formula	functional	d(C_ads–Cu_surf), shortest [Å]	longest C-C bond length in the adsorbate [Å]	d(C–H) in the adsorbate [Å]
CHCHCHC adsorbed on Cu(111)	rev-vdW-DF2	1.93	1.44	1.10